DFT results

polar orthorhombic (Pca21) Hf0.5Zr0.5O2 with Sr on 3.12% of the cation sites and compensating vacancies on 1.56% of the O sites, stress-free, one quasi-random Zr16Hf15SrO63 cell, uniform polarization reversal through the tetragonal structure; r2SCAN+rVV10 (remark: not checked against measurements); ΔEsw (switching barrier) 55.3 meV per formula unit; energy difference between the reversed and initial states at fixed dopant positions 29.7 meV per formula unit; half the switched polarization along c 48.4 μC/cm2
polar orthorhombic (Pca21) HfO2 with Ca on 3.12% of the cation sites and compensating vacancies on 1.56% of the O sites, (001) thin film, in-plane biaxial strain 0%, one Hf31CaO63 quasirandom supercell, homogeneous ferroelectric switching along the Pbcm path in which O²⁻ penetrates the cation planes; DFT (r2SCAN) (remark: not checked against measurements); ΔEsw (switching barrier) 180.2 meV per formula unit; energy difference between the reversed and initial states at fixed dopant positions -0.1 meV per formula unit; half the switched polarization along c 67.6 μC/cm2
AlN (wurtzite), Sc content 27.1% of cation sites, (0001) thin film, -1% epitaxial strain, one Al35Sc13N48 SQS supercell, lowest unconstrained path found for ferroelectric switching of 48 f.u.; HSE06 on r2SCAN+rVV10 geometries (remark: not checked against measurements); ΔEsw (switching barrier) 77.9 meV per formula unit
wurtzite GaN with Sc on 8.33% of the cation sites, (0001) film at -2% biaxial strain, one quasi-random Ga44Sc4N48 cell, lowest unconstrained path found for polarization reversal in 48 formula units; DFT (r2SCAN) (remark: not checked against measurements); ΔEsw (switching barrier) 112.9 meV per formula unit
polar orthorhombic (Pca21) ZrO2 with Sb on 12.5% of the cation sites and compensating vacancies on 3.12% of the O sites, zero stress, single Zr28Sb4O62 SQS cell, homogeneous polarization switching with polar and spacer layers interchanged; DFT (PBEsol) (remark: not checked against measurements); ΔEsw (switching barrier) 30.8 meV per formula unit; energy difference between the reversed and initial states at fixed dopant positions 28.4 meV per formula unit; half the switched polarization along c 38.8 μC/cm2
polar orthorhombic (Pca21) Hf0.5Zr0.5O2 with Sc on 6.25% of the cation sites and compensating vacancies on 1.56% of the O sites, (111) film at +3% biaxial strain, one quasi-random Hf15Zr15Sc2O63 cell, uniform polarization reversal through the tetragonal structure; DFT (r2SCAN) (remark: not checked against measurements); ΔEsw (switching barrier) 19.0 meV per formula unit; energy difference between the reversed and initial states at fixed dopant positions 7.5 meV per formula unit; half the switched polarization along c 36.8 μC/cm2
Nb/N co-substituted polar orthorhombic ZrO2, Nb at 3.12% of the cation sublattice and N at 1.56% of the anion sublattice, unstressed, one Zr31NbO63N SQS, +P to −P along the lowest unconstrained path located, 32 f.u. switched; r2SCAN+rVV10 (remark: not checked against measurements; its saddle is one of uniform reversal); ΔEsw (switching barrier) 38.8 meV per formula unit
wurtzite AlN with B on 8.33% of the cation sites, (0001) film at +3% biaxial strain, one quasi-random Al44B4N48 cell, uniform polarization reversal through the layered hexagonal structure; DFT (PBEsol) (remark: not checked against measurements); ΔEsw (switching barrier) 210.7 meV per formula unit; energy difference between the reversed and initial states at fixed dopant positions 0.1 meV per formula unit
AlN (wurtzite), La content 16.7% of cation sites, (0001) film with εxx = εyy = +2% in the film plane, one Al40La8N48 SQS supercell, all dipoles reversed together via the layered hexagonal structure; r2SCAN+rVV10 (remark: not checked against measurements); ΔEsw (switching barrier) 350.7 meV per formula unit; energy difference between the reversed and initial states at fixed dopant positions 9.9 meV per formula unit; half the switched polarization along c 113.9 μC/cm2
polar Pca2₁ phase of Hf0.5Zr0.5O2 with 12.5 cat.% In and 12.5 cat.% Ta, zero stress, one Hf12Zr12In4Ta4O64 SQS supercell, coherent switching, oxygen moving across the cation planes, Pbcm pathway; DFT (r2SCAN) (remark: not checked against measurements); ΔEsw (switching barrier) 151.7 meV per formula unit; energy difference between the reversed and initial states at fixed dopant positions 1.9 meV per formula unit; half the switched polarization along c 70.1 μC/cm2
HfO2 in the polar orthorhombic Pca2_1 phase, biaxial strain -1% in the (001) film plane, domain-wall-free switching along the path that swaps polar and spacer layers; HSE06 on r2SCAN+rVV10 geometries (remark: not checked against measurements); ΔEsw (switching barrier) 82.4 meV per formula unit
wurtzite GaN with O on 6.25% of the anion sites and compensating vacancies on 2.08% of the cation sites, stress-free, Ga47N45O3 cell, lowest unconstrained path found for polarization reversal in 48 formula units; DFT (r2SCAN) (remark: not checked against measurements); ΔEsw (switching barrier) 106.4 meV per formula unit
tellurium-doped Hf0.5Zr0.5O2 in the polar Pca2_1 phase, Te on 6.25% of cation sites, zero stress, one Hf15Zr15Te2O64 SQS supercell, coherent switching path through the t-phase; DFT-LDA (remark: not checked against measurements); ΔEsw (switching barrier) 68.8 meV per formula unit; energy difference between the reversed and initial states at fixed dopant positions 2.4 meV per formula unit; half the switched polarization along c 52.7 μC/cm2
polar orthorhombic (Pca21) HfO2 with Ca on 6.25% of the cation sites and compensating vacancies on 3.12% of the O sites, zero stress, one Hf30Ca2O62 SQS supercell, coherent switching path through the t-phase; DFT (r2SCAN) (remark: not checked against measurements; the tetragonal structure is distorted); ΔEsw (switching barrier) 56.0 meV per formula unit; energy difference between the reversed and initial states at fixed dopant positions 40.1 meV per formula unit; half the switched polarization along c 43.3 μC/cm2
AlN (wurtzite), B content 12.5% of cation sites, unstressed, one Al42B6N48 SQS, uniform polarity inversion across the flat-layer hexagonal state; HSE06 on r2SCAN+rVV10 geometries (remark: not checked against measurements); ΔEsw (switching barrier) 291.9 meV per formula unit
polar orthorhombic (Pca21) ZrO2 with Y on 6.25% of the cation sites and compensating vacancies on 1.56% of the O sites, (001) thin film, in-plane biaxial strain 0%, one Zr30Y2O63 quasirandom supercell, homogeneous ferroelectric switching along the Pbcm path in which O²⁻ penetrates the cation planes; HSE06 on r2SCAN+rVV10 geometries (remark: not checked against measurements); ΔEsw (switching barrier) 167.6 meV per formula unit
wurtzite-type AlN with zinc substituted on 25% and vanadium on 12.5% of the cation sites, unstressed, one Al30Zn12V6N48 SQS, uniform polarity inversion across the flat-layer hexagonal state; DFT (PBEsol) (remark: not checked against measurements); ΔEsw (switching barrier) 153.2 meV per formula unit; energy difference between the reversed and initial states at fixed dopant positions -3.8 meV per formula unit
polar orthorhombic (Pca21) Hf0.5Zr0.5O2 with Mg on 3.12% of the cation sites and compensating vacancies on 1.56% of the O sites, (111) film with εxx = εyy = -1% in the film plane, one Zr16Hf15MgO63 SQS supercell, homogeneous reversal, former spacer layers carrying the polarization afterwards and former polar layers acting as spacers; DFT (r2SCAN) (remark: not checked against measurements); ΔEsw (switching barrier) 54.2 meV per formula unit; energy difference between the reversed and initial states at fixed dopant positions 21.1 meV per formula unit; half the switched polarization along c 50.0 μC/cm2
wurtzite Al0.75Sc0.25N with In on 12.5% of the cation sites, stress-free, one quasi-random Al30Sc12In6N48 cell, lowest unconstrained path found for polarization reversal in 48 formula units; r2SCAN+rVV10 (remark: not checked against measurements); ΔEsw (switching barrier) 80.5 meV per formula unit
cerium-doped HfO2 in the polar Pca2_1 phase, Ce on 25% of cation sites, unstressed, one Hf24Ce8O64 SQS, +P to −P along the lowest unconstrained path located, 32 f.u. switched; HSE06 on r2SCAN+rVV10 geometries (remark: not checked against measurements); ΔEsw (switching barrier) 19.8 meV per formula unit
polar orthorhombic (Pca21) Hf0.5Zr0.5O2 with Dy on 12.5% of the cation sites and compensating vacancies on 3.12% of the O sites, zero stress, one Hf14Zr14Dy4O62 SQS supercell, coherent switching, oxygen moving across the cation planes, Pbcm pathway; r2SCAN+rVV10 (remark: not checked against measurements); ΔEsw (switching barrier) 166.2 meV per formula unit; energy difference between the reversed and initial states at fixed dopant positions 24.0 meV per formula unit; half the switched polarization along c 70.1 μC/cm2
Al0.67Sc0.33N (wurtzite), Y content 8.33% of cation sites, (0001) thin film, -2% epitaxial strain, one Al28Sc16Y4N48 SQS supercell, lowest unconstrained path found for ferroelectric switching of 48 f.u.; DFT (PBEsol) (remark: not checked against measurements); ΔEsw (switching barrier) 70.2 meV per formula unit
polar orthorhombic (Pca21) ZrO2 with Lu on 12.5% of the cation sites and compensating vacancies on 3.12% of the O sites, zero stress, one Zr28Lu4O62 SQS supercell, coherent switching path through the t-phase; r2SCAN+rVV10 (remark: not checked against measurements; the path passes a structure below both polar states); ΔEsw (switching barrier) 9.5 meV per formula unit
polar orthorhombic (Pca21) ZrO2 with Mg on 9.38% of the cation sites and compensating vacancies on 4.69% of the O sites, stress-free, one quasi-random Zr29Mg3O61 cell, lowest unconstrained path found for polarization reversal in 32 formula units; HSE06 on r2SCAN+rVV10 geometries (remark: not checked against measurements; a more distorted form of the stress-free polar phase is lower; its saddle is one of uniform reversal); ΔEsw (switching barrier) 14.2 meV per formula unit
polar orthorhombic (Pca21) Hf0.5Zr0.5O2 with Ba on 6.25% of the cation sites and compensating vacancies on 3.12% of the O sites, unstressed, one Hf15Zr15Ba2O62 SQS, +P to −P along the lowest unconstrained path located, 32 f.u. switched; DFT (r2SCAN) (remark: not checked against measurements; the path passes a structure below both polar states); ΔEsw (switching barrier) 27.3 meV per formula unit
wurtzite ZnO with Mg on 33.3% of the cation sites, (0001) film at -1% biaxial strain, one quasi-random Zn32Mg16O48 cell, lowest unconstrained path found for polarization reversal in 48 formula units; DFT-LDA (remark: not checked against measurements); ΔEsw (switching barrier) 63.8 meV per formula unit
GaN (wurtzite), B content 16.7% of cation sites, (0001) film with εxx = εyy = 0% in the film plane, one Ga40B8N48 SQS supercell, all dipoles reversed together via the layered hexagonal structure; r2SCAN+rVV10 (remark: not checked against measurements); ΔEsw (switching barrier) 416.0 meV per formula unit; energy difference between the reversed and initial states at fixed dopant positions 4.1 meV per formula unit
polar orthorhombic (Pca21) Hf0.5Zr0.5O2 with Zn on 3.12% of the cation sites and compensating vacancies on 1.56% of the O sites, unstressed, one Zr16Hf15ZnO63 SQS, +P to −P along the lowest unconstrained path located, 32 f.u. switched; HSE06 on r2SCAN+rVV10 geometries (remark: not checked against measurements); ΔEsw (switching barrier) 37.2 meV per formula unit
GaN (wurtzite), Sc content 33.3% of all cation sites, adjacent basal planes filled in turn by Sc, Ga32Sc16N48 cell relaxed to zero stress, spatially uniform P reversal passing through the layered hexagonal configuration; DFT (r2SCAN) (remark: not checked against measurements); ΔEsw (switching barrier) 239.4 meV per formula unit; energy difference between the reversed and initial states at fixed dopant positions -3.1 meV per formula unit
polar orthorhombic (Pca21) Hf0.5Zr0.5O2 with Y on 6.25% of the cation sites and compensating vacancies on 1.56% of the O sites, (111) thin film, in-plane biaxial strain +1%, one Hf15Zr15Y2O63 quasirandom supercell, homogeneous ferroelectric switching along the Pbcm path in which O²⁻ penetrates the cation planes; HSE06 on r2SCAN+rVV10 geometries (remark: not checked against measurements); ΔEsw (switching barrier) 181.3 meV per formula unit
polar orthorhombic (Pca21) Hf0.5Zr0.5O2 with Ga on 3.12% of the cation sites, Sc on 3.12% of the cation sites and compensating vacancies on 1.56% of the O sites, stress-free, one quasi-random Hf15Zr15GaScO63 cell, lowest unconstrained path found for polarization reversal in 32 formula units; HSE06 on r2SCAN+rVV10 geometries (remark: not checked against measurements); ΔEsw (switching barrier) 41.6 meV per formula unit
cerium-doped Hf0.5Zr0.5O2 in the polar Pca2_1 phase, Ce on 6.25% of cation sites, (111) thin film, +2% epitaxial strain, one Hf15Zr15Ce2O64 SQS supercell, lowest unconstrained path found for ferroelectric switching of 32 f.u.; HSE06 on r2SCAN+rVV10 geometries (remark: not checked against measurements; the saddle is unconfirmed); ΔEsw (switching barrier) 34.1 meV per formula unit